Calculated properties

crystal & symmetry & theory & remark & maximum zone-center phonon frequency (no LO-TO splitting) [cm⁻¹] \\
\hline
orthorhombic Ir1 O4 Pt1 & Cmmm & MACE-MPA-0 (machine-learned potential) & without LO-TO splitting & 630 \\
rhombohedral S2 Sb2 Sn1 Te2 & R3m & optB88-vdW & without LO-TO splitting & 223 \\
orthorhombic Cr1 O4 Ti1 & Cmmm & PET-OMat-S (machine-learned potential) & without LO-TO splitting & 742 \\
rhombohedral Bi1 In5 Sb4 & R3m & PBEsol & without LO-TO splitting & 176 \\
monoclinic Hf2 S6 Zr1 & C2/m & PET-OMat-S+D3(BJ) (machine-learned potential) & without LO-TO splitting & 339 \\
tetragonal Li1 P1 Si1 Zr1 & P4/nmm & PET-OMat-S (machine-learned potential) & without LO-TO splitting & 498 \\
rhombohedral ordered Cd0.2Zn0.8S & R3m & Stillinger-Weber (force field) & without LO-TO splitting & 463 \\
monoclinic ordered GaTe0.25Se0.75 & Cm & MACE-MPA-0+D3(BJ) (machine-learned potential) & without LO-TO splitting & 284 \\
trigonal ordered InP0.5Sb0.5 & P3m1 & LDA & without LO-TO splitting & 300 \\
LiAg2 & P-3m1 & PET-OMat-S (machine-learned potential) & without LO-TO splitting & 359 \\
trigonal B1 Ga1 N1 Sb1 & P3m1 & PET-MAD-S 1.6 (machine-learned potential) & without LO-TO splitting & 841 \\
monoclinic Bi1 Sb3 Se4 Te2 & Pm & SevenNet-l3i5+D3(BJ) (machine-learned potential) & without LO-TO splitting & 186 \\
CdGeSe3 & R3m & rVV10 & without LO-TO splitting & 198 \\
orthorhombic ordered W0.5Mo0.5O3 & Pmc21 & rVV10 & without LO-TO splitting & 1012 \\
orthorhombic Ge2 Si2 V1 W1 & Cmmm & PBE & without LO-TO splitting & 384 \\
monoclinic Ge1 Sb2 Sn1 Te5 & Cm & SevenNet-l3i5 (machine-learned potential) & without LO-TO splitting & 146 \\
hexagonal C2 Si1 Ta1 & P63mc & MACE-MPA-0 (machine-learned potential) & without LO-TO splitting & 621 \\
MgZnSe2 & R3m & PET-OMAD-S+D3(BJ) (machine-learned potential) & without LO-TO splitting & 306 \\
Sc4InN5 & I4/mmm & PBE & without LO-TO splitting & 616 \\
monoclinic Al2 B2 N3 P1 & Cm & PET-MAD-S 1.6 (machine-learned potential) & without LO-TO splitting & 1122 \\
TiCu2Al & P4mm & PBE & without LO-TO splitting & 299 \\
orthorhombic ordered Hf0.8Zr0.2N & Immm & PET-OMat-S (machine-learned potential) & without LO-TO splitting & 512 \\
Co2AgCu2 & C2/m & EAM (force field) & without LO-TO splitting & 232 \\
ThCd3 & P63/mmc & PBEsol & without LO-TO splitting & 150 \\